First-principles data

Calculations on NiAs-type BaO (P63/mmc) (+1.2% uniaxial strain along [1-100]) with PBEsol+D3(BJ)+SOC yield a calculated electronic band gap of 2.36 eV. In the lab, unstrained BaO (rocksalt, Fm-3m) shows a band gap of 4.0 eV.